HfCp(NMe2)3 adsorbed on bare Co(0001), coverage 0.68 per nm², intact by rev-vdW-DF2 (remark: the program warned about an electronic state) => minimum N-Co distance between adsorbate N and surface Co 2.12 Å